compound & space group & case & theory & result \\
\hline
W2MoSi6 & Immm & Ge substituting for Si (next to 2 Mo, 5 Si and 3 W), 16.7% Ge & LAK & density of states within about 0.4 eV of the Fermi energy 0.101 states/eV per atom \\
ordered In0.5Sc0.5N & Cm & neutral Sc vacancy (site 2 of 3), 36 atoms/cell & DFT-r2SCAN & mean outward relaxation of the nearest neighbours around the defect 0.239 Å; maximum displacement of a host atom from its unrelaxed position 0.300 Å \\